Relaxed structures from a DFT study of AlI3 adsorbed on Al/Sc-terminated Al3Sc(111) precovered with 2.5 acac per nm²

They can include metastable forms and reference structures, such as a clean host or a free molecule. Learned potentials proposed many of the starting structures, and made any amorphous part.

A slab (Al85C25H35I3O10Sc28), relaxed in rev-vdW-DF2 with the first 56 atoms held:
186
Lattice="15.3199 0 0 -7.66 13.2674 0 0 0 27.5" pbc="T T F"
Sc 0 0 6
Al 7.66 0 6
Al 2.736 0.948 6
Al 10.396 0.948 6
Sc 5.471 1.895 6
Al 13.131 1.895 6
Al 0.547 2.843 6
Al 8.207 2.843 6
Al 3.283 3.791 6
Sc 10.943 3.791 6
Al -1.641 4.738 6
Al 6.019 4.738 6
Sc 1.094 5.686 6
Al 8.754 5.686 6
Al -3.83 6.634 6
Al 3.83 6.634 6
Al -1.094 7.581 6
Sc 6.566 7.581 6
Al 1.641 8.529 6
Al 9.301 8.529 6
Sc -3.283 9.477 6
Al 4.377 9.477 6
Al -0.547 10.424 6
Al 7.113 10.424 6
Al -5.471 11.372 6
Sc 2.189 11.372 6
Al -2.736 12.32 6
Al 4.924 12.32 6
Al 6.019 0.316 8.364
Al 13.678 0.316 8.364
Al 1.094 1.264 8.364
Sc 8.754 1.264 8.364
Al 3.83 2.211 8.364
Al 11.49 2.211 8.364
Sc -1.094 3.159 8.364
Al 6.566 3.159 8.364
Al 1.641 4.107 8.364
Al 9.301 4.107 8.364
Sc 4.377 5.054 8.364
Al 12.037 5.054 8.364
Al -0.547 6.002 8.364
Al 7.113 6.002 8.364
Al 2.189 6.95 8.364
Sc 9.848 6.95 8.364
Al -2.736 7.897 8.364
Al 4.924 7.897 8.364
Sc 0 8.845 8.364
Al 7.66 8.845 8.364
Al -4.924 9.793 8.364
Al 2.736 9.793 8.364
Al -2.189 10.74 8.364
Sc 5.471 10.74 8.364
Al 0.547 11.688 8.364
Al 8.207 11.688 8.364
Sc -4.377 12.636 8.364
Al 3.283 12.636 8.364
Sc 12.051 0.594 10.748
Al -0.553 1.569 10.723
Sc 2.194 2.527 10.678
Al 9.882 2.557 10.739
Al 12.577 3.449 10.718
Al -0.03 4.397 10.732
Sc 7.682 4.422 10.704
Al 2.7 5.376 10.716
Sc -2.205 6.309 10.706
Al 8.172 7.275 10.669
Sc 8.795 10.107 10.727
Al 1.679 12.921 10.718
Al -6.041 12.952 10.727
Al 4.354 0.609 10.832
Al 7.13 1.563 10.773
Al 4.928 3.49 10.812
Al 10.397 5.407 10.774
Al 5.433 6.269 10.754
Al 0.506 7.269 10.796
Al -4.381 8.234 10.816
Al -1.674 9.165 10.848
Al 6.021 9.16 10.754
Al 1.075 10.079 10.792
Al 3.855 11.019 10.807
Al -3.824 11.065 10.792
Sc -1.112 12.028 10.762
Al 6.606 12.002 10.793
Sc 3.281 8.205 10.887
Al 0.582 2.833 12.914
Al 8.654 5.865 12.947
Al 2.711 0.951 13.042
Al 13.132 1.983 13.02
Al -1.639 4.688 12.99
Al 7.199 10.442 13.03
Al 10.34 0.97 13.05
Al 8.266 2.869 13.124
Al 3.243 3.829 13.078
Al 3.76 6.435 13.136
Al -3.806 6.654 13.096
Sc 6.491 7.6 13.102
Al 9.212 8.456 13.144
Al -0.509 10.42 13.072
Sc 2.225 11.319 13.131
Al -5.454 11.56 13.114
Al 0.14 13.234 13.117
Sc 5.594 1.848 13.187
Sc 10.902 3.835 13.223
Al 6.033 4.745 13.151
Sc 0.986 5.585 13.231
Al -1.144 7.576 13.19
Al 4.992 12.348 13.189
Sc -0.014 0.067 13.341
Al -2.852 12.341 13.295
Al 1.418 8.416 13.387
Al 4.575 9.619 13.396
Sc -3.35 9.466 13.502
O 3.658 2.295 14.23
O 3.464 12.892 14.376
O 6.898 0.769 14.523
O 3.199 10.073 14.543
O 11.309 5.417 14.613
O 9.275 3.495 14.676
O 5.382 8.474 14.725
O -5.161 9.007 14.713
O 6.121 12.602 14.757
C 5.633 0.193 15.049
C 2.397 8.997 15.148
Al -0.561 3.332 15.151
C 4.2 2.287 15.518
O -2.637 9.551 15.453
C 4.606 7.783 15.632
H -1.177 11.498 15.56
H 0.785 10.334 15.74
C 3.381 12.773 15.736
C 8.981 4.079 15.84
H 4.154 4.393 15.836
C 3.272 7.987 15.779
H 7.735 9.027 15.817
C 5.04 1.302 15.872
H 6.866 3.758 15.869
C 10.985 5.582 15.894
H 6.028 6.19 15.927
H 1.236 12.632 15.883
C 9.881 9.041 16.009
C 5.782 12.199 15.973
C -1.679 12.354 16.03
H 9.562 0.977 16.146
I 1.003 1.198 16.094
H -2.949 7.183 16.086
H 8.466 7.472 16.236
C 1.465 9.594 16.194
H 7.75 11.403 16.275
C 2.085 13.169 16.338
C 3.858 3.466 16.356
C 9.84 5.001 16.439
I 0.566 5.485 16.372
C 8.531 8.56 16.42
C 4.47 12.336 16.449
H 2.776 3.529 16.533
C 7.746 3.593 16.518
C 5.392 6.871 16.523
H 2.781 7.356 16.523
H -2.603 11.995 16.506
H 0.84 8.799 16.63
C -3.102 9.546 16.649
H 7.801 2.502 16.675
I 12.729 2.707 16.68
C -3.368 6.37 16.696
C 6.831 11.591 16.846
H -1.019 12.767 16.818
H 5.45 1.389 16.887
C -4.476 9.4 16.94
H -2.517 5.719 16.967
H 2.036 10.082 17.006
H 4.728 6.276 17.163
H 6.06 7.463 17.171
H 4.379 3.415 17.322
H 6.453 10.642 17.261
H 2.087 12.997 17.422
H 7.586 4.098 17.48
H 9.611 5.272 17.471
H 8.349 8.751 17.486
H 4.315 12.129 17.509
H -3.814 6.763 17.618
H -1.263 10.223 17.551
H 7.087 12.25 17.691
C -2.104 9.553 17.774
H -1.683 8.537 17.877
H -4.777 9.404 17.988
H -2.562 9.833 18.732

A slab (Al85C25H35I3O10Sc28), relaxed in rev-vdW-DF2 with the first 56 atoms held:
186
Lattice="15.3199 0 0 -7.66 13.2674 0 0 0 27.5" pbc="T T F"
Sc 0 0 6
Al 7.66 0 6
Al 2.736 0.948 6
Al 10.396 0.948 6
Sc 5.471 1.895 6
Al 13.131 1.895 6
Al 0.547 2.843 6
Al 8.207 2.843 6
Al 3.283 3.791 6
Sc 10.943 3.791 6
Al -1.641 4.738 6
Al 6.019 4.738 6
Sc 1.094 5.686 6
Al 8.754 5.686 6
Al -3.83 6.634 6
Al 3.83 6.634 6
Al -1.094 7.581 6
Sc 6.566 7.581 6
Al 1.641 8.529 6
Al 9.301 8.529 6
Sc -3.283 9.477 6
Al 4.377 9.477 6
Al -0.547 10.424 6
Al 7.113 10.424 6
Al -5.471 11.372 6
Sc 2.189 11.372 6
Al -2.736 12.32 6
Al 4.924 12.32 6
Al 6.019 0.316 8.364
Al 13.678 0.316 8.364
Al 1.094 1.264 8.364
Sc 8.754 1.264 8.364
Al 3.83 2.211 8.364
Al 11.49 2.211 8.364
Sc -1.094 3.159 8.364
Al 6.566 3.159 8.364
Al 1.641 4.107 8.364
Al 9.301 4.107 8.364
Sc 4.377 5.054 8.364
Al 12.037 5.054 8.364
Al -0.547 6.002 8.364
Al 7.113 6.002 8.364
Al 2.189 6.95 8.364
Sc 9.848 6.95 8.364
Al -2.736 7.897 8.364
Al 4.924 7.897 8.364
Sc 0 8.845 8.364
Al 7.66 8.845 8.364
Al -4.924 9.793 8.364
Al 2.736 9.793 8.364
Al -2.189 10.74 8.364
Sc 5.471 10.74 8.364
Al 0.547 11.688 8.364
Al 8.207 11.688 8.364
Sc -4.377 12.636 8.364
Al 3.283 12.636 8.364
Sc 12.063 0.628 10.689
Al -0.554 1.587 10.723
Al 9.924 2.548 10.737
Al 12.563 3.474 10.721
Al -0.012 4.38 10.725
Sc -2.174 6.319 10.7
Al 0.531 7.285 10.71
Al 8.173 7.286 10.709
Sc 3.288 8.162 10.72
Al -1.675 9.178 10.708
Al 3.777 11.047 10.722
Al 6.575 12.001 10.735
Al 4.36 0.627 10.8
Al 7.085 1.587 10.758
Sc 2.212 2.556 10.761
Al 4.935 3.514 10.79
Sc 7.705 4.44 10.786
Al 2.725 5.357 10.791
Al 5.456 6.277 10.795
Al -4.393 8.218 10.752
Al 6.03 9.17 10.774
Al 1.081 10.138 10.815
Sc 8.787 10.108 10.819
Al -3.845 11.104 10.763
Sc -1.097 12.031 10.765
Al -6.054 12.975 10.774
Al 1.667 12.957 10.795
Al 10.418 5.372 10.856
Al 8.364 2.68 12.886
Al 4.339 9.581 12.938
Al -1.622 4.64 12.965
Al -3.709 6.666 13.037
Al 1.591 8.51 12.975
Al 4.929 12.208 13.023
Al 2.593 0.879 13.066
Al 10.441 0.902 13.083
Al 13.196 1.975 13.053
Sc 0.89 5.682 13.066
Sc 6.545 7.546 13.148
Al -1.138 7.74 13.054
Sc -3.352 9.521 13.099
Al -0.609 10.391 13.126
Al 7.086 10.481 13.11
Sc 15.186 0.019 13.218
Al 7.81 0.059 13.157
Sc 5.359 1.952 13.208
Al 0.502 2.798 13.154
Al 6.377 4.782 13.219
Al 8.897 5.763 13.235
Al 3.688 6.63 13.182
Al -2.792 12.345 13.209
Al 3.17 3.827 13.277
Al 9.322 8.403 13.259
Sc 11.005 3.781 13.417
Sc 2.192 11.366 13.422
Al -5.48 11.536 13.452
O 1.546 4.005 14.321
O 2.102 7.136 14.292
O 4.924 7.347 14.405
O 7.676 9.041 14.362
O 5.528 0.289 14.5
O 5.961 3.474 14.475
O 11.637 5.684 14.646
O -4.848 9.01 14.555
O 0.555 10.628 14.629
C 4.243 5.121 14.724
C 4.571 3.631 14.823
O 9.106 4.706 14.848
C 5.464 6.033 14.758
C -0.743 13.264 15.022
Al 12.813 0.244 15.25
C 0.594 4.891 15.208
C -5.174 10.303 15.201
H 7.487 2.083 15.389
H -0.708 3.154 15.441
H 3.551 5.383 15.54
H -3.045 10.694 15.525
C 1.942 6.967 15.671
C 7.775 9.579 15.666
H -2.7 7.888 15.753
C -0.186 10.903 15.766
C 7.399 1.127 15.919
C 11.468 6.117 15.897
H 5.657 9.831 15.859
C -0.839 12.066 15.893
C -0.219 3.939 16.037
C 8.922 10.185 16.016
H 4.447 1.901 16.135
C 4.219 2.977 16.143
C 9.348 4.878 16.146
C 1.264 5.876 16.077
C 6.148 6.094 16.105
H 7.092 6.665 16.087
C -3.999 10.69 16.082
I 11.683 2.472 16.215
H 2.427 8.989 16.164
H 8.399 0.863 16.3
H 3.14 3.09 16.333
H -0.372 8.822 16.256
I 15.182 0.151 16.417
H 6.376 5.08 16.438
H -1.808 6.511 16.393
C -2.792 7.01 16.423
H 3.733 7.852 16.442
I 3.335 11.843 16.417
C 2.641 7.968 16.515
C 6.527 9.547 16.477
H -4.133 11.711 16.476
H 7.639 3.665 16.646
H -1.024 4.487 16.551
C 10.377 5.687 16.636
H 6.726 1.272 16.785
H 0.393 3.434 16.81
C -0.246 9.792 16.763
H -1.462 12.187 16.791
H 5.472 6.549 16.853
H 6.314 8.555 16.896
H -3.896 9.991 16.934
H 4.766 3.448 16.982
H 8.934 10.671 16.994
C 8.522 4.098 17.121
H 1.147 5.755 17.163
H 0.687 9.744 17.345
H 6.604 10.266 17.303
H -3.008 7.349 17.444
H 9.12 3.268 17.537
H -1.077 9.949 17.464
H 2.336 7.871 17.566
H 10.38 5.896 17.707
H 8.218 4.734 17.967

A slab (Al85C25H35I3O10Sc28), relaxed in rev-vdW-DF2 with the first 56 atoms held:
186
Lattice="15.3199 0 0 -7.66 13.2674 0 0 0 27.5" pbc="T T F"
Sc 0 0 6
Al 7.66 0 6
Al 2.736 0.948 6
Al 10.396 0.948 6
Sc 5.471 1.895 6
Al 13.131 1.895 6
Al 0.547 2.843 6
Al 8.207 2.843 6
Al 3.283 3.791 6
Sc 10.943 3.791 6
Al -1.641 4.738 6
Al 6.019 4.738 6
Sc 1.094 5.686 6
Al 8.754 5.686 6
Al -3.83 6.634 6
Al 3.83 6.634 6
Al -1.094 7.581 6
Sc 6.566 7.581 6
Al 1.641 8.529 6
Al 9.301 8.529 6
Sc -3.283 9.477 6
Al 4.377 9.477 6
Al -0.547 10.424 6
Al 7.113 10.424 6
Al -5.471 11.372 6
Sc 2.189 11.372 6
Al -2.736 12.32 6
Al 4.924 12.32 6
Al 6.019 0.316 8.364
Al 13.678 0.316 8.364
Al 1.094 1.264 8.364
Sc 8.754 1.264 8.364
Al 3.83 2.211 8.364
Al 11.49 2.211 8.364
Sc -1.094 3.159 8.364
Al 6.566 3.159 8.364
Al 1.641 4.107 8.364
Al 9.301 4.107 8.364
Sc 4.377 5.054 8.364
Al 12.037 5.054 8.364
Al -0.547 6.002 8.364
Al 7.113 6.002 8.364
Al 2.189 6.95 8.364
Sc 9.848 6.95 8.364
Al -2.736 7.897 8.364
Al 4.924 7.897 8.364
Sc 0 8.845 8.364
Al 7.66 8.845 8.364
Al -4.924 9.793 8.364
Al 2.736 9.793 8.364
Al -2.189 10.74 8.364
Sc 5.471 10.74 8.364
Al 0.547 11.688 8.364
Al 8.207 11.688 8.364
Sc -4.377 12.636 8.364
Al 3.283 12.636 8.364
Sc 12.062 0.627 10.689
Al -0.555 1.586 10.722
Al 9.923 2.547 10.737
Al 12.562 3.473 10.721
Al -0.013 4.379 10.726
Sc -2.176 6.318 10.701
Al 0.529 7.284 10.711
Al 8.172 7.285 10.708
Sc 3.287 8.161 10.72
Al -1.676 9.176 10.709
Al 3.776 11.046 10.722
Al 6.574 12 10.734
Al 4.359 0.625 10.8
Al 7.083 1.585 10.758
Sc 2.211 2.555 10.761
Al 4.934 3.513 10.79
Sc 7.704 4.439 10.786
Al 2.724 5.356 10.791
Al 5.455 6.276 10.795
Al -4.395 8.216 10.753
Al 6.028 9.169 10.774
Al 1.08 10.137 10.815
Sc 8.786 10.107 10.819
Al -3.847 11.102 10.763
Sc -1.099 12.029 10.764
Al -6.055 12.974 10.774
Al 1.666 12.956 10.794
Al 10.417 5.371 10.856
Al 8.362 2.677 12.887
Al 4.337 9.579 12.938
Al -1.624 4.639 12.967
Al -3.711 6.664 13.039
Al 1.589 8.507 12.976
Al 4.927 12.206 13.022
Al 2.591 0.877 13.067
Al 10.44 0.901 13.083
Al 13.194 1.974 13.052
Sc 0.889 5.68 13.066
Sc 6.542 7.544 13.148
Al -1.141 7.737 13.056
Sc -3.354 9.518 13.1
Al -0.611 10.388 13.124
Al 7.084 10.48 13.108
Sc 15.183 0.018 13.217
Al 7.808 0.055 13.155
Sc 5.357 1.948 13.208
Al 0.501 2.796 13.152
Al 6.376 4.778 13.219
Al 8.894 5.761 13.234
Al 3.687 6.628 13.183
Al -2.796 12.341 13.208
Al 3.169 3.825 13.276
Al 9.32 8.402 13.26
Sc 11.004 3.779 13.416
Sc 2.191 11.364 13.422
Al -5.485 11.534 13.454
O 1.544 4.003 14.322
O 2.102 7.133 14.292
O 4.924 7.342 14.407
O 7.67 9.042 14.36
O 5.526 0.283 14.499
O 5.96 3.469 14.475
O 11.623 5.682 14.648
O -4.853 9.011 14.556
O 0.554 10.619 14.627
C 4.243 5.117 14.725
C 4.57 3.626 14.822
O 9.094 4.698 14.845
C 5.464 6.028 14.759
C -0.745 13.255 15.02
Al 12.805 0.243 15.247
C 0.595 4.886 15.208
C -5.183 10.303 15.205
H 7.484 2.072 15.389
H -0.707 3.148 15.441
H 3.55 5.378 15.54
H -3.055 10.696 15.53
C 1.942 6.963 15.671
C 7.766 9.576 15.667
H -2.719 7.885 15.754
C -0.188 10.893 15.763
C 7.398 1.116 15.918
C 11.448 6.114 15.899
H 5.661 9.902 15.863
C -0.843 12.056 15.89
C -0.22 3.934 16.036
C 8.913 10.179 16.02
H 4.447 1.897 16.135
C 4.218 2.972 16.143
C 9.334 4.865 16.143
C 1.263 5.872 16.076
C 6.148 6.087 16.106
H 7.089 6.663 16.09
C -4.009 10.692 16.086
I 11.684 2.473 16.216
H 2.427 8.985 16.167
H 8.398 0.852 16.298
H 3.139 3.084 16.331
H -0.375 8.811 16.252
I 15.173 0.144 16.416
H 6.382 5.072 16.433
H -1.831 6.511 16.408
C -2.815 7.009 16.428
H 3.733 7.847 16.442
I 3.323 11.847 16.417
H -1.026 4.482 16.548
C 2.64 7.963 16.516
C 6.514 9.55 16.469
H -4.145 11.712 16.479
H 7.625 3.65 16.64
C 10.36 5.677 16.636
H 6.725 1.259 16.786
H 0.392 3.432 16.811
H 6.256 8.546 16.831
C -0.25 9.781 16.759
H -1.467 12.176 16.787
H 5.471 6.534 16.857
H -3.906 9.994 16.939
H 4.763 3.444 16.982
H 8.925 10.661 17.001
C 8.512 4.075 17.114
H 1.144 5.751 17.162
H 0.682 9.733 17.343
H 6.613 10.219 17.335
H -3.039 7.354 17.446
H 9.11 3.239 17.516
H -1.082 9.938 17.459
H 2.338 7.864 17.567
H 10.359 5.884 17.708
H 8.216 4.702 17.97

A slab (Al85C25H35I3O10Sc28), relaxed in rev-vdW-DF2 with the first 56 atoms held:
186
Lattice="15.3199 0 0 -7.66 13.2674 0 0 0 27.5" pbc="T T F"
Sc 0 0 6
Al 7.66 0 6
Al 2.736 0.948 6
Al 10.396 0.948 6
Sc 5.471 1.895 6
Al 13.131 1.895 6
Al 0.547 2.843 6
Al 8.207 2.843 6
Al 3.283 3.791 6
Sc 10.943 3.791 6
Al -1.641 4.738 6
Al 6.019 4.738 6
Sc 1.094 5.686 6
Al 8.754 5.686 6
Al -3.83 6.634 6
Al 3.83 6.634 6
Al -1.094 7.581 6
Sc 6.566 7.581 6
Al 1.641 8.529 6
Al 9.301 8.529 6
Sc -3.283 9.477 6
Al 4.377 9.477 6
Al -0.547 10.424 6
Al 7.113 10.424 6
Al -5.471 11.372 6
Sc 2.189 11.372 6
Al -2.736 12.32 6
Al 4.924 12.32 6
Al 6.019 0.316 8.364
Al 13.678 0.316 8.364
Al 1.094 1.264 8.364
Sc 8.754 1.264 8.364
Al 3.83 2.211 8.364
Al 11.49 2.211 8.364
Sc -1.094 3.159 8.364
Al 6.566 3.159 8.364
Al 1.641 4.107 8.364
Al 9.301 4.107 8.364
Sc 4.377 5.054 8.364
Al 12.037 5.054 8.364
Al -0.547 6.002 8.364
Al 7.113 6.002 8.364
Al 2.189 6.95 8.364
Sc 9.848 6.95 8.364
Al -2.736 7.897 8.364
Al 4.924 7.897 8.364
Sc 0 8.845 8.364
Al 7.66 8.845 8.364
Al -4.924 9.793 8.364
Al 2.736 9.793 8.364
Al -2.189 10.74 8.364
Sc 5.471 10.74 8.364
Al 0.547 11.688 8.364
Al 8.207 11.688 8.364
Sc -4.377 12.636 8.364
Al 3.283 12.636 8.364
Al 4.391 0.652 10.738
Al -0.546 1.552 10.674
Sc 2.166 2.545 10.683
Al 4.939 3.445 10.688
Al 0.005 4.446 10.743
Sc 7.689 4.456 10.74
Al 2.69 5.369 10.745
Sc -2.186 6.343 10.699
Al 5.47 6.332 10.71
Al 8.179 7.309 10.717
Al -4.399 8.206 10.732
Al -1.654 9.171 10.703
Al 5.995 9.194 10.74
Sc 8.779 10.16 10.749
Al 6.572 12.006 10.678
Al -5.99 12.965 10.718
Sc 12.043 0.631 10.774
Al 12.561 3.469 10.767
Al 10.399 5.382 10.824
Al 0.576 7.283 10.804
Sc 3.319 8.189 10.76
Al 1.119 10.144 10.79
Al -3.82 11.037 10.77
Al 3.832 11.064 10.803
Sc -1.088 12.042 10.795
Al 7.175 1.588 10.86
Al 9.861 2.56 10.851
Al 1.646 12.974 10.918
Al 5.955 4.692 12.876
Al 2.736 0.967 12.969
Al 3.305 3.793 12.981
Al -1.583 4.614 12.964
Al 9.207 8.469 12.995
Al -0.595 10.326 13.028
Al 7.035 10.396 12.985
Sc -7.61 13.21 13.042
Sc 5.425 1.897 13.125
Al 13.268 1.851 13.14
Al 0.504 2.73 13.103
Al 3.771 6.46 13.149
Al 11.464 6.641 13.077
Sc 6.438 7.606 13.117
Al -1.033 7.685 13.111
Al 1.654 8.509 13.081
Sc -3.331 9.395 13.134
Al 5.051 12.214 13.105
Al -2.908 12.292 13.15
Al 10.499 0.924 13.216
Al 8.202 3.019 13.193
Sc 1.012 5.62 13.248
Al 8.757 5.878 13.235
Al -5.458 11.349 13.249
Sc 11.039 3.81 13.314
Al 4.397 9.476 13.28
Sc 2.226 11.285 13.378
Al -0.095 13.24 13.383
O 3.609 12.768 14.219
O 6.528 3.431 14.282
O 8.97 0.851 14.388
O 2.322 7.07 14.397
O 0.181 11.557 14.359
O 9.251 3.673 14.548
O 5.041 6.765 14.459
O 6.302 0.61 14.571
O -6.585 12.14 14.623
O -4.628 10.273 14.66
Al -2.02 6.188 14.976
C 4.948 8.124 15.039
C 8.818 4.977 15.135
C -2.315 12.871 15.1
H 7.162 8.23 15.275
H 3.824 1.146 15.447
C 3.114 12.015 15.41
C 6.49 4.085 15.535
I 1.28 3.757 15.628
H 5.032 11.005 15.646
C -0.43 11.272 15.613
I 12.287 2.437 15.7
H 4.353 4.125 15.728
H 10.857 5.56 15.66
C 2.593 7.543 15.692
C 9.085 0.593 15.791
H 0.383 9.327 15.783
C 7.541 4.844 15.869
C 3.765 8.162 15.928
C 6.218 8.336 15.857
C -1.607 11.852 15.9
C -6.605 11.99 15.944
C 4.337 0.326 15.98
C -4.867 10.213 15.971
C 9.867 5.449 16.121
C 4.278 11.534 16.247
C 2.228 12.863 16.197
H 6.812 12.927 16.205
C 5.25 3.895 16.328
H 0.539 7.337 16.305
H -4.307 8.186 16.3
H 6.248 9.347 16.289
H -4.098 12.894 16.324
H 7.302 1.619 16.39
C 0.257 10.227 16.406
H 0.537 0.707 16.526
H 9.579 6.436 16.518
H -2.99 9.332 16.515
C -5.819 11.03 16.58
C 8.352 1.513 16.697
H 8.807 2.514 16.69
H 5.149 2.856 16.678
C 1.555 7.263 16.718
H 6.268 7.589 16.671
C -4.07 9.192 16.695
H 1.265 10.539 16.716
C 7.822 12.942 16.654
H 7.461 5.397 16.81
H -2.083 11.541 16.836
H 4.775 12.371 16.776
H 4.832 0.749 16.874
H 3.91 8.577 16.928
H 9.969 4.75 16.971
H 3.909 10.83 17.007
H 1.654 6.237 17.103
H 5.259 4.558 17.203
H -0.337 9.959 17.291
H 2.248 12.69 17.278
I -1.982 6.136 17.569
H 1.65 7.956 17.565
H 8.387 1.118 17.722
H -5.923 10.944 17.661
H 7.744 12.723 17.727
H -4.256 9.197 17.776

A slab (Al85C25H35I3O10Sc28), relaxed in rev-vdW-DF2 with the first 56 atoms held:
186
Lattice="15.3199 0 0 -7.66 13.2674 0 0 0 27.5" pbc="T T F"
Sc 0 0 6
Al 7.66 0 6
Al 2.736 0.948 6
Al 10.396 0.948 6
Sc 5.471 1.895 6
Al 13.131 1.895 6
Al 0.547 2.843 6
Al 8.207 2.843 6
Al 3.283 3.791 6
Sc 10.943 3.791 6
Al -1.641 4.738 6
Al 6.019 4.738 6
Sc 1.094 5.686 6
Al 8.754 5.686 6
Al -3.83 6.634 6
Al 3.83 6.634 6
Al -1.094 7.581 6
Sc 6.566 7.581 6
Al 1.641 8.529 6
Al 9.301 8.529 6
Sc -3.283 9.477 6
Al 4.377 9.477 6
Al -0.547 10.424 6
Al 7.113 10.424 6
Al -5.471 11.372 6
Sc 2.189 11.372 6
Al -2.736 12.32 6
Al 4.924 12.32 6
Al 6.019 0.316 8.364
Al 13.678 0.316 8.364
Al 1.094 1.264 8.364
Sc 8.754 1.264 8.364
Al 3.83 2.211 8.364
Al 11.49 2.211 8.364
Sc -1.094 3.159 8.364
Al 6.566 3.159 8.364
Al 1.641 4.107 8.364
Al 9.301 4.107 8.364
Sc 4.377 5.054 8.364
Al 12.037 5.054 8.364
Al -0.547 6.002 8.364
Al 7.113 6.002 8.364
Al 2.189 6.95 8.364
Sc 9.848 6.95 8.364
Al -2.736 7.897 8.364
Al 4.924 7.897 8.364
Sc 0 8.845 8.364
Al 7.66 8.845 8.364
Al -4.924 9.793 8.364
Al 2.736 9.793 8.364
Al -2.189 10.74 8.364
Sc 5.471 10.74 8.364
Al 0.547 11.688 8.364
Al 8.207 11.688 8.364
Sc -4.377 12.636 8.364
Al 3.283 12.636 8.364
Sc 8.767 10.086 10.63
Al 4.392 0.653 10.715
Al 7.101 1.598 10.715
Al -0.012 4.425 10.73
Sc 7.66 4.419 10.655
Al 2.72 5.358 10.709
Sc 3.324 8.194 10.731
Al -3.808 11.04 10.728
Al 3.831 11.063 10.699
Sc -1.03 12.023 10.749
Al 1.662 12.958 10.736
Sc 12.073 0.661 10.764
Al -0.51 1.578 10.793
Al 9.828 2.495 10.777
Al 4.901 3.529 10.767
Al 12.589 3.481 10.751
Al 10.375 5.356 10.774
Al 5.484 6.32 10.838
Sc -2.183 6.368 10.815
Al 8.2 7.246 10.816
Al 0.559 7.284 10.757
Al -4.386 8.191 10.777
Al 6.043 9.136 10.762
Al -1.622 9.168 10.809
Al 1.117 10.101 10.756
Al 6.556 11.975 10.835
Al -6.015 12.94 10.82
Sc 2.224 2.518 10.868
Al -2.77 12.282 12.912
Al -1.718 4.674 12.963
Al 1.718 8.54 13.032
Al 7.15 10.336 13.03
Al -5.482 11.296 13.042
Al 10.339 0.898 13.066
Sc 5.379 1.9 13.093
Al 8.075 2.867 13.075
Al 0.464 2.956 13.071
Al 6.028 4.714 13.058
Sc 1.052 5.733 13.122
Al 9.331 8.515 13.06
Sc -3.3 9.442 13.145
Al 4.41 9.658 13.053
Sc 2.165 11.38 13.134
Al 4.878 12.296 13.109
Sc 10.861 3.687 13.163
Al 8.735 5.638 13.183
Al 3.758 6.561 13.197
Al -0.502 10.416 13.193
Al 7.709 0.205 13.259
Al 13.245 2.008 13.257
Sc 7.661 13.233 13.317
Al 2.788 0.691 13.403
Al 11.323 6.522 13.375
Al -0.953 7.725 13.359
Al 3.267 3.933 13.457
Sc 6.538 7.569 13.466
O -2.14 11.012 14.249
O 10.714 2.016 14.479
O 0.587 11.034 14.538
O 4.021 1.412 14.592
O -2.263 8.259 14.57
O 6.015 12.774 14.584
O 1.421 0.738 14.74
O -0.159 6.548 14.66
O 4.723 7.308 14.696
C 12.101 1.973 15.045
C 0.266 12.373 15.081
C 3.649 2.717 15.181
C -3.067 7.199 15.179
H 11.96 4.144 15.345
O 7.299 7.831 15.383
C -2.11 11.66 15.506
H 2.388 12.713 15.488
H 5.742 3.249 15.563
C -0.88 6.001 15.699
H -4.692 8.579 15.712
H -4.24 11.847 15.74
C 1.447 1.605 15.812
C -1.004 12.347 15.838
C 5.316 12.956 15.755
C 12.23 0.789 15.947
C 12.171 3.217 15.914
C -2.193 6.254 15.896
C 2.412 2.539 15.975
H 0.449 4.355 16.039
C 4.483 7.403 16
H 2.392 7.888 15.991
C 1.411 12.771 15.997
C 4.783 3.157 16.102
H 2.75 6.161 16.076
C -4.064 7.782 16.145
H 5.068 10.887 16.246
H 8.96 0.546 16.334
H -0.648 1.544 16.289
H 13.176 3.35 16.338
C -3.349 11.534 16.315
C 3.082 7.15 16.44
H 4.566 4.146 16.537
C -0.06 5.152 16.609
H 10.599 6.999 16.553
C 6.84 7.953 16.571
H -3.511 10.49 16.624
H 11.433 3.159 16.737
H -2.651 5.737 16.74
C 5.448 11.815 16.71
C 0.329 1.401 16.776
H 2.311 3.19 16.847
H -1.035 12.912 16.774
H 11.677 0.847 16.895
H 4.914 2.43 16.924
C 5.48 7.743 16.899
H 6.51 11.637 16.949
H 1.45 12.105 16.881
H -3.52 8.256 17.024
H 0.717 5.766 17.096
H 0.347 0.367 17.163
H -3.277 12.151 17.22
H 8.415 9.198 17.311
H -0.675 4.701 17.399
H 2.986 7.19 17.532
H 0.406 2.091 17.626
C 7.828 8.325 17.64
H 4.895 12.006 17.639
H 8.542 7.499 17.789
H 5.19 7.838 17.945
I -0.418 9.114 18.14
H 7.347 8.549 18.6
Al -2.602 8.275 18.984
I -2.866 5.933 19.82
I -4.275 9.909 19.872
